According to HSE06, interstitial Pt (Pt$_{i}$) in 4H-silicon carbide (4H polytype, charge -1, spin 1/2, about C1 symmetry, nucleus: Pt with 3 C at 2.01 to 2.30 Å and 5 Si at 2.13 to 2.60 Å, part of the defect, 2.13 Å from the atom with the most spin) (remark: transition-metal guests' couplings missed their lab check) has a platinum-195 hyperfine interaction principal value of least magnitude of 13.4 MHz, an intermediate-magnitude principal value of the ¹⁹⁵Pt hyperfine tensor of -41.3 MHz, a largest-magnitude principal value of the ¹⁹⁵Pt hyperfine tensor of -46.2 MHz and a core-polarization contribution to the isotropic ¹⁹⁵Pt hyperfine coupling of 5.47 MHz. According to HSE06, a Pt-for-Mg substitution (Pt$_{Mg}$) in rock-salt magnesia (charge 0, spin 1, about Oh symmetry, nucleus: Pt with 6 O at 2.23 Å, part of the defect and with the most spin) (remark: transition-metal guests' couplings missed their lab check; much of the isotropic part may be the PAW potential's error; the orbital term is left out, and may be large) has a platinum-195 hyperfine interaction principal value of least magnitude of -1498 MHz, an intermediate-magnitude principal value of the ¹⁹⁵Pt hyperfine tensor of -1498 MHz, a largest-magnitude principal value of the ¹⁹⁵Pt hyperfine tensor of -1498 MHz and a core-polarization contribution to the isotropic ¹⁹⁵Pt hyperfine coupling of -1417 MHz.